Simulation summary

Calculations on ZrNbCN [P4/mmm] (periodic 3/3 multilayer) with DFT-PBE yield a calculated density of 7.396 g/cm^3, a mean NN distance of 2.248 Å, an a-axis lattice constant of 3.224 Å, a unit-cell parameter c of 13.62 Å, an average bond length from N to its 6 closest atoms of 2.279 Å and an average bond length from C to its 6 closest atoms of 2.274 Å.
Calculations on Hg2Zn2SeSTe2 [P3m1] (periodic 2/2 multilayer) with DFT-PBEsol yield a cell volume per atom of 27.5 Å³/atom.
With PBE+D3(BJ), we obtain for a 2D sheet of MoSTe (parallel bilayer, S-on-Te stacking) an a-axis lattice constant of 3.318 Å, a mean NN distance of 2.515 Å, a thickness d from the bottommost to the topmost atom of 10.45 Å and a center-to-center interlayer distance of 7.061 Å.
Calculations on BaPbTi2O6 [Pmc2_1] (periodic 2/2 multilayer) with PET-OMat-S (machine-learned potential) yield a cell volume per atom of 13.3 Å³/atom.
With rVV10, we obtain for a 2D sheet of PbGeSe2Te (parallel bilayer, Se-on-Te stacking) a computed band gap of 0.00 eV.
With DFT (r2SCAN), we obtain for In2B2N2SbAs [R3m] (periodic 1/1 multilayer) a density of states within about 0.4 eV of the Fermi energy of 0.069 states/eV per atom.
With DFT-PBEsol, we obtain for Cd2SeTe [P3m1] a computed band gap of 0.18 eV.
Calculations on In6AsPSb4 [P3m1] (2 + 2 superlattice) with PET-OMAD-S (machine-learned potential) yield a ΔEf of -0.08 eV/atom.